{"formula": "W/o-Hf0.5Zr0.5O2/W stack in short circuit ((001)-oriented Pca2_1 film, (110)-oriented metal)", "case": "6 cation planes thick, ordered alloy, bcc W strained to fit the film, abrupt single-domain model, polarization counted from cubic fluorite, planes counted from the interface that the polarization points away from", "xc": "r2SCAN+rVV10", "remark": "not checked against measurements", "g(E_F) for cation layer 1 [per eV per cation]": 0.097, "g(E_F) for cation layer 2 [per eV per cation]": 0.0050, "g(E_F) for cation layer 3 [per eV per cation]": 0.00032, "g(E_F) for cation layer 4 [per eV per cation]": 0.00064, "g(E_F) for cation layer 5 [per eV per cation]": 0.0085, "g(E_F) for cation layer 6 [per eV per cation]": 0.22}